When the (010) surface of FeCoSi2 (P21/m) is calculated with r²SCAN, the E_surf is 2.13 J/m2.